First-principles data

1. Ti$_{2}$RuB$_{2}$ (titanium ruthenium boride) (P4/mbm), (100) surface, 5.8-Å-thick slab: HISS (remark: doubtful: it includes the strain energy of another functional's geometry) γ$_{surf}$ 4.15 J m⁻²
2. Sc2AuAl3 (P63/mmc), (10-10) surface, 13.9 Å film: HSE06 calculated energy band gap 0.00 eV
3. Y$_{3}$Al$_{2}$N$_{5}$ (yttrium aluminum nitride) (Immm): PBEsol heat of formation -1.32 eV atom⁻¹
4. Ca-Mg-La compound CaMgLa$_{2}$ (P4/mmm), Zr$_{\mathrm{Ca}}$, sublattice concentration 1/8: AM05 (remark: doubtful: it includes the strain energy of another functional's geometry) substitution energy E$_{sub}$ 0.82 eV
5. CdSe (cadmium selenide) (P4$_{2}$/mnm): AM05 (remark: doubtful: it includes the strain energy of another functional's geometry) heat of formation -0.55 eV atom⁻¹ [expt.: CdSe (α, P63mc): formation enthalpy -141.9 kJ/mol (298.15 K, from vapour pressure at 813-1013 K, Knudsen effusion)]
6. GeCu2O4 (C2/c), Pb substituting for Ge, 1 in 4: BEEF-vdW (remark: doubtful: it includes the strain energy of another functional's geometry) substitution energy E$_{sub}$ 2.46 eV
7. YZn$_{3}$N$_{3}$ (yttrium zinc nitride) (P6$_{3}$/mmc), Si$_{\mathrm{N}}$ (6-fold site), x_Si = 16.7%: r2SCAN+D3(BJ)-ATM (remark: doubtful) net spin magnetisation per cell 0.086 μ_B, largest local magnetic moment (spin contribution) 0.027 μ_B
8. Sc$_{2}$CrSbO$_{8}$ (Cmmm): PBEsol calculated largest spacing between adjacent energy levels near the Fermi level 0.456 eV, calculated E$_{gap}$ (HOMO-LUMO) 0.456 eV
9. Sc-Ag-Al compound Sc$_{4}$AgAl$_{3}$ (Pmmm), neutral Al$_{\mathrm{Sc}}$ (next to 8 Al), 32-atom cell, μ$_{i}$ = μ$_{i}$(pure element): LDA (remark: doubtful: it includes the strain energy of another functional's geometry) E$_{form}$ 1.06 eV
10. La2Fe2Al2C (C2/m): BEEF-vdW density of states within about 0.2 eV of the Fermi energy 0.687 states/eV per atom
11. V-Co-Os compound V$_{2}$CoOs (P4/mmm): HSE06 density of states within about 0.4 eV of the Fermi energy 0.484 states/eV per atom, electron spin polarization in an energy window around E$_{F}$ 74.23 %, largest local magnetic moment (spin contribution) 1.797 μ_B
12. Y$_{2}$GeSb (Cmcm): PBEsol lowest q = 0 optical phonon frequency ν$_{opt}$ (minus sign if imaginary) 47.77 cm^-1
13. MgCo4Ga3 (R-3m), (11-20) surface, 6.1 Å film: PET-OMat-S (machine-learned potential) γ$_{surf}$ 1.53 J m⁻²
14. Cs2PbTe2 (C2/c), P substituting for Te, 1 in 12: MACE-MPA-0 (machine-learned potential) substitution energy E$_{sub}$ 1.69 eV
15. Sr$_{3}$Ti$_{2}$RuO$_{9}$ (strontium titanium ruthenium oxide) (Cmmm): PBEsol density of states within about 0.4 eV of the Fermi energy 0.236 states/eV per atom, electron spin polarization in an energy window around E$_{F}$ -3.90 %, largest local magnetic moment (spin contribution) 0.375 μ_B
16. HgZn$_{2}$SSe$_{2}$(100) slab (I$\bar{4}$m2), 4.0-Å-thick slab: HSE06 calculated energy band gap 2.53 eV
17. Mn-Fe-Pt compound MnFe$_{2}$Pt$_{8}$ (C2/m), (100) surface, 13.3-Å-thick slab: r²SCAN average nearest-neighbor distance ⟨d$_{NN}$⟩ 2.617 Å, film thickness (nucleus to nucleus) 12.18 Å, minimum atomic pair distance r$_{min}$ 2.475 Å
18. high-pressure clinoenstatite (MgSiO3) (C2/c), H substituting for O (4-fold site), 1 in 24: TM calculated largest spacing between adjacent energy levels near the Fermi level 3.321 eV, calculated E$_{gap}$ (HOMO-LUMO) 1.356 eV [expt.: undoped MgSiO3 (enstatite, Pbca): band gap 8.8 eV (300 K, normal-incidence specular reflectance)]
19. Sr-Zn-Sn compound Sr$_{3}$Zn$_{2}$Sn$_{4}$ (C2/m): r2SCAN+D3(BJ)-ATM heat of formation -0.60 eV atom⁻¹
20. Ca3SiO (Imma), S substituting for O, 1 in 6: r²SCAN a-axis length 6.747 Å, cell length b 9.581 Å, lattice parameter c 6.790 Å, ⟨d$_{NN}$⟩ (dopant site, 6-fold coordination) 2.596 Å, change in average atomic volume 5.831 %
21. trirutile Ta$_{2}$VO$_{6}$(100) slab, 7.1-Å-thick slab: r²SCAN (remark: not the ground state) valence band maximum below the vacuum level 4.68 eV
22. SrAu$_{2}$Ge$_{2}$ (strontium gold germanide) (Cmme): r2SCAN+SOC density of states within about 0.4 eV of the Fermi energy 0.377 states/eV per atom
23. CsLiTeCl$_{6}$ (P312): PBEsol Voigt–Reuss–Hill shear modulus 5.31 GPa, modulus of elasticity (Hill average) 14.03 GPa, elastic stiffness constant C$_{11}$ 21.99 GPa, elastic stiffness constant C$_{12}$ 9.68 GPa, elastic stiffness constant C$_{13}$ 9.16 GPa
24. K$_{2}$Ag$_{2}$GeS$_{4}$(001) slab (Fddd), 15.5-Å-thick slab: HSE12s EA 2.45 eV
25. Fr2PtH2 (I4/mmm): HISS (remark: doubtful) harmonic mean of the directional hole effective masses 2.522 mₑ
26. CaPtGeSi2 (I4mm): HSE06 calculated energy band gap 0.00 eV
27. GdLa$_{2}$O$_{3}$ (gadolinium lanthanum oxide) (P$\bar{3}$m1), (10$\bar{1}$0) surface, 9.2-Å-thick slab: HSE06 density of states within about 0.2 eV of the Fermi energy 0.253 states/eV per atom, electron spin polarization in an energy window around E$_{F}$ 7.97 %
28. Zr-Ga-Al compound Zr$_{3}$Ga$_{3}$Al (C2/m), (001) surface, 12.6-Å-thick slab: r²SCAN vacuum work function 3.87 eV
29. TaS$_{2}$H (R3m), 2D slab, 4 monolayers: MACE-MPA-0+D3(BJ) (machine-learned potential) cleavage energy E$_{cl}$ 0.52 J m⁻²
30. Sr-Au-Zn compound SrAu$_{5}$Zn, thin (100)-oriented layer, ~11 Å thick, outermost Au replaced by Pd: PBEsol vacuum work function 4.26 eV
31. MgZn$_{2}$P$_{2}$ (magnesium zinc phosphide) (C2/m): SOGGA atomic volume 16.8 Å³ per atom
32. SrAlSi$_{2}$ (strontium aluminum silicide) (P$\bar{3}$m1): r²SCAN a-axis length 4.116 Å, lattice parameter c 12.47 Å